{"compound": "Re-for-Zr substitution in a freestanding 1T-phase ZrSe2 monolayer", "method": "r2SCAN+rVV10 with spin–orbit coupling", "remark": "such values missed their lab check", "trap level Et − Ev (0/-1) [eV]": 0.69, "trap depth Ec − Et (0/-1) [eV]": -0.01, "CTL (0/-1) w.r.t. vacuum [eV]": -5.14, "trap level Et − Ev (-1/-2) [eV]": 1.01, "trap depth Ec − Et (-1/-2) [eV]": -0.33, "CTL (-1/-2) w.r.t. vacuum [eV]": -4.82}
{"compound": "otherwise H-covered Si(001)-2×1", "system": "reaction Ge2H6(g) → GeH3* + GeH3* (dissociative adsorption) at neighbouring atoms of two dimers in one row (bare Si and bare Si), 2.36 nm² cell", "method": "transition-state theory on rev-vdW-DF2//r2SCAN+rVV10", "remark": "r2SCAN+rVV10 missed its lab check on barriers; a lower path may exist", "log10 k (s⁻¹) for barrier crossing from the adsorbed state, 800 °C": 10.4, "log10 k (s⁻¹) for barrier crossing from the adsorbed state, 1000 °C": 10.6}
{"compound": "amorphous In-Ga-Zn oxide (In:Ga:Zn = 4:2:3)", "system": "O atom (bonded to 2 In and 2 Zn; 3.19 Å from the defect) at an O vacancy (charge +2; the missing O was bonded to 2 In and 1 Ga; nearest metals In at 2.3 Å, In at 2.3 Å, Ga at 2.4 Å, Zn at 2.6 Å and Zn at 3.4 Å)", "method": "HSE06 on r2SCAN geometries", "remark": "such values missed their lab check; a learned potential made the glass", "nuclear quadrupole coupling constant C_Q of ¹⁷O [MHz]": -2.21}
{"compound": "a-HfO2 with a surface OH coverage of 6.7 per nm²", "system": "reaction MoOF4 → MoOF3* + F*, 1.19 nm² slab cell, gas phase at 10 Pa", "method": "transition-state theory on rev-vdW-DF2//r2SCAN+rVV10", "remark": "this method missed its lab check on sticking probabilities; a higher saddle may lie on the way; includes a rearrangement of the surface; one patch of a glass that a learned potential made; other bonds change too; the adsorbed molecule has a nearly broken bond", "Ea(from adsorbed state, 250 °C) in the Arrhenius rate law [eV]": 0.95, "log10 of the first-order rate constant for reaction of the adsorbed species, in s⁻¹, at 250 °C": 4.7, "log10 of the site-normalised forward rate (s⁻¹) at 250 °C, reverse step neglected": 4.1}
{"compound": "EtI adsorbed on bare Co(0001)", "system": "1.19 intact molecules per nm²", "method": "vdW-DF2", "remark": "at best metastable, as a reacted form is lower in r2SCAN+rVV10", "d_min(I_ads-Co_surf) [Å]": 2.81}
{"compound": "rhombohedral AlF3", "system": "zinc at an interstitial site (Zn_i)", "method": "HSE06", "d_min(Zn–F), q = +2 [Å]": 1.98, "d_min(Zn–F), q = +1 [Å]": 2.19, "d_min(Zn–F), q = 0 [Å]": 2.35}
{"compound": "amorphous In-Ga-Zn-O (In:Ga:Zn = 10:1:1)", "system": "O atom (neighbours Ga at 1.87 Å (which has 4 O), In at 2.11 Å (5 O), In at 2.22 Å (5 O)), pristine structure from quench run 1, 1 eV line broadening, absolute energy scale set by the measured peak of ZnO", "method": "LAK with a full core hole on r2SCAN geometries", "remark": "not checked against measurements; a learned potential made the glass", "oxygen K-edge photoabsorption cross section at peak 1 of 3 [Mb]": 1.05, "X-ray absorption cross-section σ at the 2nd of 3 O K-edge peaks [Mb]": 0.86, "σ_peak (O K-edge XAS, peak 3 of 3) [Mb]": 0.47}
{"compound": "(111)-oriented polar orthorhombic Hf0.5Zr0.5O2 (space group Pca2_1) between short-circuited nitrogen-terminated WN(0001) electrodes", "system": "6 cation planes thick, ordered alloy, NiAs-type WN strained to fit the film, abrupt single-domain model, polarization counted from cubic fluorite, planes counted from the interface that the polarization points away from", "method": "r2SCAN+rVV10", "remark": "not checked against measurements; an electrode reconstructed", "Fermi-level density of states of cation layer 1 [per eV per cation]": 0.0064, "Fermi-level density of states of cation layer 2 [per eV per cation]": 0.00037, "Fermi-level density of states of cation layer 3 [per eV per cation]": 1.9e-05, "Fermi-level density of states of cation layer 4 [per eV per cation]": 9.3e-06, "Fermi-level density of states of cation layer 5 [per eV per cation]": 0.00016, "Fermi-level density of states of cation layer 6 [per eV per cation]": 0.0037}
{"compound": "a-SiO2 with a surface OH coverage of 4.1 per nm²", "system": "reaction O-H* + Hf(NMe2)4 → O-Hf(NMe2)3* + HNMe2 (Hf(NMe2)4 = tetrakis(dimethylamido)hafnium) at a full inhibitor layer of butyltrihydroxysilane (bound by Si(nBu)(OH)3 + H* → SiC4H11O2* + H2O; 2.8 per nm²), supercell area of 1.45 nm²", "method": "HSE06-D3(BJ)//r2SCAN+rVV10", "remark": "not checked against measurements; one patch of a glass that a learned potential made; the slab has a lower form", "adsorbed-product state energy with respect to the isolated reactants [eV]": -1.11}
{"compound": "polar orthorhombic (Pca21) Hf0.5Zr0.5O2 with Sc on 6.25% of the cation sites and compensating vacancies on 1.56% of the O sites", "system": "(111) film at 0% biaxial strain, one quasi-random Hf15Zr15Sc2O63 cell, lowest unconstrained path found for polarization reversal in 32 formula units", "method": "r2SCAN", "remark": "not checked against measurements; its saddle is one of uniform reversal", "ferroelectric switching barrier [meV per formula unit]": 45.8}
{"compound": "pristine Ir(111)", "system": "surface Ir atom (bonded to 9 Ir, and to Cl and Ta of the adsorbate; 0.1 Å above the adsorbate-free surface's top heavy atom; one of 2 alike) beside intact adsorbed TaCl5, at a coverage of 0.98/nm²", "method": "PBEsol ΔSCF on r2SCAN+rVV10 geometries", "remark": "its lab check passed, but had no case like this", "Ir 4f7/2 core-level binding energy relative to EF (calibrated against one experimental peak) [eV]": 60.56, "Ir 4f7/2 BE shift from the substrate signal [eV]": -0.24}
{"compound": "second transition state of the Si-N bond-breaking wet-etch reaction between aqueous H3PO4 and SiF3-N(SiH3)2 (SiN_x cluster model)", "system": "3 further explicit waters, etchant at 1 mol/L, associative path; at this point: H transfer", "method": "B3LYP-D4/C-PCM", "internuclear distance of the scissile Si–N bond to the leaving group [Å]": 1.814, "imaginary frequency magnitude [cm-1]": 1027}